First-principles data

At the r²SCAN+rVV10//rev-vdW-DF2 level, the reaction TaCp2N* → TaCpN* + (Cp)* on N-terminated ε-TaN(10-11) (remark: this method puts whole depositions too far uphill; an adsorbate's ring lies on the surface, and has nearly left its metal) shows a reaction energy (each species adsorbed separately) of -0.80 eV. According to harmonic transition-state theory on r²SCAN+rVV10//rev-vdW-DF2, the surface reaction BH2OC(CH3)(CHC(CH3)(O))_ads → acac_ads + BH2_ads on Rh(100) (acac: acetylacetonate) (remark: the same calculation in rev-vdW-DF2 missed its lab check on barriers; further bonds break past the saddle) has a log10 of the backward rate constant in s⁻¹ (300 °C, per site at unit coverages) of -0.9 and a log10 of the reaction probability per collision from the gas (300 °C) of 0.0. According to r²SCAN+rVV10, the band of the antisymmetric C-H stretch of CH3 bonded to N (the highest in wavenumber of 3 such; 2 modes per cell) at the reacting site after the step Hf(NMe2)4 → Hf(NMe2)3* + NMe2* on GaN(10-10), clean surface (in-plane cell area of 1.0 nm²) (remark: the product may have lower forms) has a mean length of the stretching bonds of 1.088 Å and a Cartesian force constant between the bond's two atoms (along the bond) of 30.8 eV/Å². At the PBEsol on r²SCAN geometries level, K interstitial in a-Ru46W28N26 (relaxed from the largest voids, site-averaged) (remark: the same calculation in r2SCAN missed its lab check; a learned potential made the glass; single hops understate the barrier to diffusion) shows a barrier of the easiest single hop of 3.25 eV and a solution energy at the easiest hop's saddle (against bulk K) of 4.69 eV. According to rev-vdW-DF2, interstitial Si inside the layer in free-standing monolayer WSi2N4 has a most stable charge with Fermi level in mid gap of 0.00 e. At the transition-state theory on rev-vdW-DF2 with r²SCAN+rVV10's prefactor level, a single Ge adatom on monolayer WSe2 (remark: the same calculation in r2SCAN+rVV10 missed its lab check on barriers) shows a rate per path of hopping in the easiest direction (25 °C) of 7.6e+06 s⁻¹, a rate per path of hopping in the easiest direction (100 °C) of 7.3e+07 s⁻¹, a rate per path of hopping in the easiest direction (250 °C) of 9.7e+08 s⁻¹ and a rate per path of hopping in the easiest direction (400 °C) of 4.1e+09 s⁻¹. According to r2SCAN, an O atom (bonded to 2 In and 1 Zn; 3.86 Å from the defect) at an O vacancy (charge +2; the missing O was bonded to 2 In and 1 Ga; nearest metals Ga at 2.0 Å, In at 2.2 Å, In at 2.5 Å, Ga at 3.3 Å and Zn at 3.6 Å) in non-crystalline In–Ga–Zn oxide with [In]:[Ga]:[Zn] = 2:1:2 (remark: such values missed their lab check; a learned potential made the glass; includes a lasting rearrangement of the glass) has a quadrupole coupling C_Q of ¹⁷O of 1.93 MHz and a field-gradient asymmetry η of 0.38. According to PBEsol ΔSCF on r²SCAN+rVV10 geometries, a surface O atom (bonded to 3 Cu, and to Hf of the adsorbate; 0.1 Å above the adsorbate-free surface's top heavy atom) beside intact adsorbed HfCp(NMe2)3 on clean (111)-oriented Cu2O surface (adsorption density 0.81 nm⁻²) (remark: its lab check passed, but had no case like this; another termination may be more stable; the surface is metastable, as it has a lower form; partly dissociated, with a bond stretched by over 18%) has a core-level O 1s binding energy (from the vacuum level of the adsorbate-free surface, calibrated to one measured line) of 536.30 eV and a core-level O 1s binding-energy shift (relative to the substrate's own line) of 0.29 eV.